Simulation summary

We ran DFT (r2SCAN) on Cs2GeBr4ClI in #107 and found that its C33 is 15.84 GPa, its C44 is 8.29 GPa, its energy relative to the composition-weighted average of Cs2GeCl5I and Cs2GeBr5I in their I4mm forms is 2.039 meV per atom, its ν_VRH is 0.265, its longitudinal acoustic velocity (polycrystalline average) is 2.155 km s⁻¹ and its transverse elastic wave velocity in the polycrystal is 1.219 km s⁻¹. When Sn substituting for Al (site 7 of 8) in Al8PAs3Sb4 in #6 (on 1 of 16 sublattice sites) is calculated with hybrid DFT (HSE06), the calculated largest gap near EF is 0.400 eV and the calculated E_gap (HOMO-LUMO) is 0.000 eV. We ran DFT (r2SCAN) on a (110)-oriented surface of Al2MnCr in #99 (8.2 Å thin film) and found that its DOS near EF (about ±0.2 eV) is 0.484 states/eV per atom. When a (110)-oriented surface of InPd2 in #12 (7.4 Å thin film) is calculated with DFT (r2SCAN), the surface energy per unit area is 1.5 J m⁻². When C substituting for N in ε-dititanium nitride in #136 (on 1 of 8 sublattice sites) is calculated with DFT (LDA), the DOS near EF (about ±0.4 eV) is 0.540 states/eV per atom. We ran HISS+SOC on a (11-20)-oriented surface of SnAuNiSb in #156 (4.1 Å thin film) (remark: doubtful: it includes the strain energy of another functional's geometry) and found that its surface energy per unit area is 0.8 J m⁻². We ran hybrid DFT (HSE06) on the (100) surface of Ag4Al3 in C2/m (11.0 Å film) and found that its calculated band gap Eg is 0.0 eV. When Al6RhIr5 in #65 is calculated with hybrid DFT (HSE06) (remark: doubtful: it includes the strain energy of another functional's geometry), the ΔHf is -1.2 eV atom⁻¹. When Mo8V3Ti in #115 is calculated with DFT (r2SCAN), the cell volume per atom is 16 Å^3/atom. We ran r2SCAN+D3(BJ) on a sheet of InSbSe3 in P3m1 (2 layers) (remark: doubtful) and found that its ionization energy is 4.9 eV. We ran DFT (r2SCAN) on AlZn3 in #123 and found that its DOS near EF (about ±0.2 eV) is 0.292 states/eV per atom. When Al2GaN2P in #156 is calculated with DFT-PBEsol, the ΔHf is -0.7 eV atom⁻¹. When a (100)-oriented surface of NiIrCaP2 in #119 (9.9 Å thin film) is calculated with hybrid DFT (HSE06), the calculated band gap Eg is 0.0 eV. When BiCs2F6 in #164 is calculated with HISS, the calculated band gap Eg is 0.0 eV. When In6Ag6Ba in #12 is calculated with SOGGA, the DOS near EF (about ±0.4 eV) is 0.326 states/eV per atom. We ran rev-vdW-DF2 on Sn2Ge2SeSTe2 in Pm and found that its hole conductivity effective mass (directional harmonic mean) is 0.220 m_e and its energy relative to the composition-weighted average of SnGeSTe and SnGeSeTe in their Pm forms is 5.392 meV per atom. When Ge substituting for P in Al3N2P in #119 (on 1 of 9 sublattice sites) is calculated with DFT (LDA) (remark: doubtful: it includes the strain energy of another functional's geometry), the substitutional energy is 2.2 eV. When Pd3Cu2AuPt2 in #12 is calculated with DFT-PBEsol, the cell volume per atom is 14 Å^3/atom. We ran DFT-PBEsol on the neutral Cd vacancy (site 3 of 4) in ZnCd4Mg2Se7 in #160 (42-atom supercell) (remark: doubtful) and found that its total spin moment per cell is 0.226 μB and its highest spin moment of any atom is 0.079 μB. When Se substituting for Mg in magnesium methanide in #225 (on 1 of 32 sublattice sites) is calculated with GW (G0W0 from HSE06), the calculated largest gap near EF is 0.972 eV and the calculated E_gap (HOMO-LUMO) is 0.972 eV. When neutral interstitial F in HfLi2Br6 in #162 (supercell size: 27 atoms, reference: pure elements) is calculated with HSE06+D3(BJ) (remark: doubtful: it includes the strain energy of another functional's geometry), the defect formation enthalpy ΔHf is -1.1 eV. When BeMgSe2 in #122 is calculated with hybrid DFT (HSE06), the cell volume per atom is 21 Å^3/atom. When a neutral Pt antisite on the Se site (site 2 of 2) in Pt3TeSSe4 in #143 (supercell size: 27 atoms, reference: pure elements) is calculated with hybrid DFT (HSE06) (remark: doubtful: it includes the strain energy of another functional's geometry), the defect formation enthalpy ΔHf is 0.6 eV. We ran HSEsol on a (100)-oriented surface of BiSrLi in #62 (12.1 Å thin film) and found that its electron affinity χ is 3.1 eV. When TlCuMnSe2 in I-4m2 is calculated with DFT (r2SCAN) (remark: not the ground state), the highest spin moment of any atom is 4.330 μB. We ran GW (G0W0 from r2SCAN) on InAl4P3Sb2 in #44 and found that its calculated band gap Eg is 1.5 eV. We ran DFT (r2SCAN) on AuHf4GeN2 in #187 and found that its DOS near EF (about ±0.2 eV) is 0.337 states/eV per atom. When a (010)-oriented surface of HgAg2GeSeTe3 in #8 (8.9 Å thin film) is calculated with DFT (r2SCAN), the electron affinity χ is 4.3 eV. When Cu substituting for Pd in Ni2PtPdGe2 in #99 (on 1 of 4 sublattice sites) is calculated with DFT (r2SCAN), the DOS near EF (about ±0.4 eV) is 0.279 states/eV per atom. We ran DFT-PBEsol on As substituting for Sb in enargite-type Cu3SbS4 (on 1 of 4 sublattice sites) and found that its DOS near EF (about ±0.4 eV) is 0.303 states/eV per atom. We ran DFT-PBEsol on a (010)-oriented surface of calcium dioxide in #15 (5.3 Å thin film) and found that its ionization energy is 3.1 eV. When MoZrGe in #62 is calculated with PET-OMat-S (machine-learned potential), the cell volume per atom is 18 Å^3/atom.